Computed values

[optB88-vdW//r2SCAN+rVV10] amorphous SiO2 film surface with an areal OH density of 4.1/nm², reaction O-[C3H9Si]* + Ru(acac)2(CO)2 → O-Ru(acac)(CO)2* + [C3H9Si]acac (Ru(acac)2(CO)2 = bis(acetylacetonato)dicarbonylruthenium) at a full inhibitor layer of (dimethylamino)trimethylsilane (bound by SiMe3(NMe2) + H* → SiC3H9* + C2H7N; 2.8 per nm²), 1.45 nm² cell (remark: not checked against measurements; from a constrained structure, not a true saddle; one patch of a glass that a learned potential made; the slab has a lower form): transition-state energy (relative to the separated reactants) = 2.84 eV, activation barrier (from the adsorbed state) = 4.00 eV